Computed values

According to PBE0@PBE, orthorhombic ordered Ge0.5Si0.5O2(010) (space group Cmmm) (6.2 Å thick layer) has an ionization energy of 9.73 eV.
At the GGA-PBE level, aluminum substituting for silicon (AlSi) (site 4 of 4) in tetragonal Zr3Si5C8 (space group P-4) (1 out of 10) (remark: doubtful: it includes the strain energy of another functional's geometry) shows an energy of substitution of 0.85 eV.
According to HSE06 hybrid DFT, selenium substituting for chlorine (SeCl) in orthorhombic LiCl (space group Immm) (+1.5% biaxial strain in the (110) plane, 1/27 doping) has a calculated maximum bandgap in the neighbourhood of the Fermi energy of 4.608 eV, a calculated energy separation between the highest filled and lowest empty states of 1.537 eV, a cell spin magnetic moment of 1 μB and a highest spin magnetic moment among all atomic sites of 0.498 μB. Measurements on undoped LiCl (phase not stated) find a band gap of 9.4 eV (minimum gap).
At the revPBE+D3(BJ) level, iodine substituting for tellurium (ITe) (site 4 of 4) in monoclinic Sb2SeTe2 (space group Cm) (25% I doping) shows a calculated energy separation between the highest filled and lowest empty states of 0.000 eV.
At the rSCAN level, carbon substituting for arsenic (CAs) (site 1 of 4) in orthorhombic GaAl5As6 (space group Pmm2) (1 out of 12) shows a calculated maximum bandgap in the neighbourhood of the Fermi energy of 1.468 eV and a calculated energy separation between the highest filled and lowest empty states of 0.000 eV.
According to GGA-PBEsol, hexagonal WN (space group P6_3mc) has a mean density of states in a window of roughly ±0.4 eV centred on E_F of 0.655 states/eV per atom.
At the PET-OMat-S+D3(BJ) (machine-learned potential) level, monoclinic Bi2Sb4Se6Te3 (space group C2/m) shows a Hill-averaged shear modulus G_H of 17.91 GPa, a VRH-averaged elastic modulus E of 46.01 GPa and an isotropic Poisson ratio (VRH) of 0.285.
At the GGA-PBE level, neutral hafnium on the titanium site (HfTi) (next to 3 N and 3 O) in orthorhombic ordered Hf1.5Ti1.5N2O3 (space group Amm2) (periodic cell with 48 atoms) shows a calculated maximum bandgap in the neighbourhood of the Fermi energy of 2.023 eV and a calculated energy separation between the highest filled and lowest empty states of 2.023 eV.
At the r2SCAN meta-GGA level, antimony substituting for germanium (SbGe) (site 2 of 4) in orthorhombic ordered Ge0.4Si0.6 (space group Imm2) (1 out of 12) shows a calculated maximum bandgap in the neighbourhood of the Fermi energy of 0.637 eV and a calculated energy separation between the highest filled and lowest empty states of 0.000 eV.
According to GGA-PBEsol, nitrogen substituting for oxygen (NO) (next to 3 Cu and 1 Zn) in trigonal CuZnO2 (space group P3m1) (1 out of 18) has an energy of substitution of 2.71 eV.
At the GGA-PBEsol level, Rb2CdHgF6 (space group Fm-3m) shows an average electron effective mass of 0.40 m_0.
At the SCAN level, tetragonal Y3InP2N2 (space group P4/mmm) (remark: doubtful: it includes the strain energy of another functional's geometry) shows a ΔE_f of -1.09 eV atom⁻¹.
According to GGA-PBE, rock-salt ZrC(001) (9.4 Å thick layer) has an average nearest-neighbor distance of 2.299 Å, a film thickness measured between the outermost atomic centers of 7.030 Å and a minimum interatomic distance of 2.250 Å.
At the r2SCAN meta-GGA level, trigonal Au5CuSn6(10-10) (space group P-3m1) (7.5 Å thick layer) (remark: doubtful: it includes the strain energy of another functional's geometry) shows a surface energy per unit area of 0.71 J/m².
At the EAM (force field) level, NiCuAl (space group Cm) (remark: doubtful: it relaxed to a cell whose proportions differ from the given one's by over 8%; without LO-TO splitting) shows a top zone-centre optical mode of 304 cm^-1.
According to PBE+D4, orthorhombic Si2N2O(010) (space group Cmc2_1) (5.5 Å thick layer) (remark: doubtful: it includes the strain energy of another functional's geometry) has a surface energy per unit area of 2.25 J/m².
According to PET-OMAD-S (machine-learned potential), Pb3CGe2 (space group F222) has a mean atomic volume of 26.8 Å³/atom.
According to PBEsol+D3(BJ), a 2D sheet of monoclinic ordered GaSe0.25S0.75 (space group Cm) (1 monolayer) (remark: doubtful: it includes the strain energy of another functional's geometry) has a ΔE_f of -0.61 eV atom⁻¹.
At the r2SCAN+D3(BJ)-ATM level, neutral titanium on the molybdenum site (TiMo) in monoclinic ordered Hf0.5Ti0.5MoSi2 (space group C2/m) (periodic cell with 32 atoms) shows a mean density of states in a window of roughly ±0.4 eV centred on E_F of 0.380 states/eV per atom.
According to PBE+D3(BJ), a neutral S-on-Pt antisite (site 2 of 2) in Pt3S2Se4 (space group C2/m) (27-atom cell, from the pure elements) has a defect formation enthalpy ΔH_f of 1.64 eV.
At the PW91 level, chromium substituting for molybdenum (CrMo) in rhombohedral ordered W0.75Mo0.25 (space group R-3m) (biaxial ε_∥ = +1% in (0001) ({111} in cubic indices), 20% Cr) shows a mean density of states in a window of roughly ±0.4 eV centred on E_F of 0.563 states/eV per atom.
According to r2SCAN meta-GGA, trigonal MgCd2SeTe2 (space group P3m1) has a mean atomic volume of 32.2 Å³/atom.
At the GGA-PBE level, the (11-20) surface of TaSiC2 (space group R3m) (4.8 Å film) shows a surface energy per unit area of 1.87 J/m².
At the WC level, ScAl3N4 (space group P-43m) shows a calculated band-gap energy of 3.16 eV.